compound, space group, theory, remark, formation enthalpy [eV/atom]
Sn3Gd14As12, R3, PBE+U, -, -1.00
CdBeSeTe, R3m, r2SCAN meta-GGA, doubtful: it includes the strain energy of another functional's geometry, -0.23
MnNiSe2, R-3m, optB88-vdW, doubtful, -0.26
Zr2CN, C2/c, SevenNet-l3i5 (machine-learned potential), -, -1.34